First-principles data

An O atom (bonded to 3 Al at 1.82 to 1.88 Å; 2.8 Å from the defect's centre; 3.3 Å into the amorphous Al2O3 from the electrode's outer plane) at interstitial O (1.3 Å outside the electrode's outer plane) in a stack of W(110)/a-Al2O3/W(110) stack with 6.2 extra O atoms per nm² was studied in PBEsol ΔSCF on r2SCAN geometries (remark: atoms' shifts narrowly missed their lab check; one small model of the interface; the stack has a lower, rebuilt form; the shift's zero is unsure by a few tenths of an eV), where its O 1s BE shift (reference: mean peak position in defect-free amorphous Al2O3, 3–5.5 Å from the metal) equals -0.41 eV, its initial-state binding-energy shift ΔE_init of O 1s w.r.t. the site average in pristine a-Al2O3 at a distance of 3 to 5.5 Å from the metal equals -0.25 eV and its final-state relaxation contribution to the O 1s BE shift relative to the average for atoms 3 to 5.5 Å from the metal in pristine amorphous Al2O3 equals -0.16 eV.
The etch step *TiBr3 + HBr(g) → *TiBr3-Br + H (on 1 O), where Br is shared with Ti (HBr splitting its H-Br bond; once the site has reacted with 3 HBr) on bare anatase TiO2(001) (1.28 nm² cell) was studied in RPBE//r2SCAN+rVV10 (remark: not checked against measurements; a higher saddle may lie on the way; the product isn't quite the equation's; the saddle covers only a later part of the step; the saddle covers only part of the step; the surface is metastable, as it has a lower form), where its activation energy of the reverse reaction, measured from an intermediate equals 1.11 eV.
An N atom (in C2H6N; bonded to 2 C, and to 3 Ta of the surface) of reacted SiMe2(NMe2)2 (split into C4H12NSi (on Ta) and C2H6N (on Ta)) on bare θ-TaN(0001), ending in Ta (coverage 1.12 per nm²) was studied in PBEsol ΔSCF on r2SCAN+rVV10 geometries (remark: not checked against measurements; the surface is metastable, as it has a lower form; other products may be lower), where its work-function-corrected N 1s BE shift (adsorbate-free surface Φ added) relative to N bonded to 2 C and Si in gas-phase Me2Si(NMe2)2 equals 0.97 eV.
Within one-shot HSE06 on r2SCAN+rVV10 orbitals and geometries, a free-standing (010) film of 2 cation layers cut from polar orthorhombic (Pca21) ZrO2 (polar axis c, with 2 H2O taken up on each face per 27 Å² cell) (remark: not checked against measurements) is found to have an excess energy over the bulk monoclinic (P21/c) polymorph and free H2O molecules at 0 K of 21.6 meV per cation.
The reaction O-Co(C5H5)* + NH3 → O-Co(NH2)* + CpH (co-reactant's ligand exchange; following O-H* + CoCp2 → O-Co(C5H5)* + CpH; the grafted Co is bonded to one O and one OH of the surface) on hydroxylated α-cristobalite SiO2(101) with 4.9 single silanols per nm² (1.63 nm² cell) was studied in RPBE//r2SCAN+rVV10 (remark: r2SCAN+rVV10 missed its lab check on barriers; a spin crossing wasn't calculated; the reference surface isn't in its lowest form), where its energy barrier measured from the adsorbed state equals 1.85 eV, its reverse reaction barrier relative to the adsorbed product state equals 0.52 eV and its energetic span δE, max(Ej − Ei) with state j after state i, desorption included equals 1.85 eV.
Within optB86b-vdW, a bilayer of α-In2Se3-type Al2Se3, upper layer fourfold side up and lower layer fourfold side down, sliding from AbBcA BaCcB to AbBcA CbAaC stacking (sites lettered from the bottom, anions in capitals) (remark: not checked against measurements; sensitive to the choice of valence shells) is found to have a binding energy between the layers of 19.90 meV/Å^2 and a peak interlayer shear stress τ_max of 287 MPa.
Within GGA-PBEsol, Mo migration by the vacancy mechanism in Pt (Fm-3m) (path: the lowest for long-range travel, on Pt's site, paired with a vacancy of Pt) (remark: an unconfirmed saddle; this method missed its lab check) is found to have a diffusion barrier at -1.5% volume change under isotropic (hydrostatic) strain of 2.833 eV, a diffusion barrier at +1.5% volume change under isotropic (hydrostatic) strain of 2.648 eV, a migration energy at -2% biaxial strain in the (111) plane for the most favorable orientation of 2.700 eV, a migration energy at +2% biaxial strain in the (111) plane for the most favorable orientation of 2.545 eV, a lowest migration barrier over all orientations with uniaxial stress along [100] giving -1% strain of 2.700 eV and a lowest migration barrier over all orientations with uniaxial stress along [100] giving +1% strain of 2.628 eV.
Within r2SCAN+rVV10//rev-vdW-DF2, the reaction AlH(CH3)2* → Al(CH3)2* + H* on Al/Ni-terminated NiAl(110) precovered with 22.4 Ni per nm² (0.94 nm² cell) (remark: the same calculation in rev-vdW-DF2 missed its lab check on clean surfaces' barriers; may include the slab's own magnetism; an adsorbed state may be short-lived) is found to have a reverse barrier referenced to the products adsorbed separately of 0.32 eV.
Within r2SCAN on HSE06 geometries, the (Vac_Mg–Ga_Mg) defect complex in rocksalt magnesium oxide (charge +1, spin 1, about C2v symmetry, nucleus: Mg with 6 O at 2.01 to 2.23 Å, 2.23 Å from the atom with the most spin, mean of 2 alike) is found to have a magnesium-25 quadrupole coupling constant eQV_zz/h of 4.58 MHz and a ∫(ρ↑ − ρ↓) dV over the atom's Voronoi cell of 0.005 electrons.
Within r2SCAN+rVV10 + harmonic transition-state theory on rescaled rev-vdW-DF2 geometries and vibrations, H diffusion into the stepped Rh(211) surface (1.4 H atoms/nm², from its most stable site on the surface to that up to 2.15 Å deep, no tunneling) (remark: the same calculation in rev-vdW-DF2 missed its lab check; the slab may have a lower magnetic state) is found to have a lg(k/s⁻¹) at 200 °C of 2.6, a lg(k/s⁻¹) at 300 °C of 4.4 and a lg(k/s⁻¹) at 400 °C of 5.7.
Within HSE06-D3(BJ)//r2SCAN+rVV10 with a ωB97M-V cluster correction, the etch step (*N)2(*NH)SiF + HCl(g) + NH3(g) → (*N)2SiClF···*NH2 + NH3(g) (HCl adding across the Si-N back bond (to *NH), with NH3 as the proton's relay) on β-Si3N4(0001) (NH2: 6.0 nm⁻², NH: 6.0 nm⁻²) (1.50 nm² cell) (remark: not checked against measurements; a proton is already shared or passed in the adsorbed state) is found to have a coadsorption energy E_coads of both reactant molecules (negative = bound) of -1.60 eV.
Within r2SCAN+rVV10 + transition-state theory with a kT/h prefactor, a regular Si-N bond close to the interface between nitrided SiO2 and polar-face 4H-SiC (1.2 Å into the 4H-SiC from interface 2, the C face, (000-1), of 4H-SiC against nitrided SiO2, total charge 0, reaction: Si-N + H2 → Si-H + H-N) (remark: one path at one site in one model; not checked against measurements) is found to have a decadic logarithm of the forward rate constant in 1/s, corrected for zero-point energy, at 125 °C of -10.5, a decadic logarithm of the forward rate constant in 1/s, corrected for zero-point energy, at 400 °C of -0.7, a log10 of the reverse-reaction rate per second with zero-point vibrational energy correction, 125 °C of 6.3 and a log10 of the reverse-reaction rate per second with zero-point vibrational energy correction, 400 °C of 9.2.
Within r²SCAN, a single oxygen vacancy near the interface between (100)-oriented orthorhombic Hf0.5Zr0.5O2 and the amorphous SiO2 beneath it (5.9 Å into the orthorhombic Hf0.5Zr0.5O2 from interface 1, total charge +2, reaction: H in the O vacancy + H on a nearby anion → the vacancy + H2) (remark: one path at one site in one model; not checked against measurements) is found to have a reverse activation energy of 0.12 eV.
A C atom (bonded to H, 2 C and Ru; C-C 1.42 to 1.43 Å, C-Ru 2.13 Å; one of 7 alike) of intact adsorbed RuCp2 on bare GaN(10-10) surface (coverage 1.01 per nm²) was studied in PBEsol ΔSCF on r2SCAN+rVV10 geometries (remark: not checked against measurements; partly dissociated, with a bond stretched by over 18%), where its core-level C 1s binding-energy shift (relative to C bonded to H, 2 C and Ru in gaseous RuCp2) equals -0.34 eV.
Pca2₁ HfO2 with 6.25% La on cation sites, compensated by vacancies on 1.56% of O sites ((001) film at -1% biaxial strain, one quasi-random Hf30La2O63 cell, uniform polarization reversal with oxygen crossing the cation planes, through Pbcm) was studied in r²SCAN (remark: not checked against measurements), where its polarisation switching barrier equals 160.8 meV per formula unit, its energy difference between the reversed and initial states at fixed dopant positions equals 5.7 meV per formula unit and its Ps = ΔP/2 along the c axis equals 67.0 μC/cm2.
Within RPBE//rev-vdW-DF2, CH3CH2OH* + Cl* → CH3CH2O* + HCl* on Mo(110) (8.0 Cl/nm² precoverage) (1.12 nm² cell) (remark: the barrier may be too high, as the path starts above the reactants' lowest state; the layer rearranges into a higher form than its reference, and a lower one may exist; it binds differently on the clean surface) is found to have a ΔΔE_TS (covered − clean, each vs. gas phase) of 1.71 eV.